Within r2SCAN+rVV10, TiI4 on the bare molybdenum (110) surface (coverage 0.89 per nm², intact) (remark: partly dissociated, with a bond stretched by over 18%; at best metastable, as a reacted form is lower in r2SCAN+rVV10) is found to have a shortest interfacial Ti-Mo bond, adsorbate Ti to substrate Mo of 2.52 Å, a shortest interfacial I-Mo bond, adsorbate I to substrate Mo of 2.84 Å and a maximum adsorption-induced I–Ti bond length change of 0.469 Å.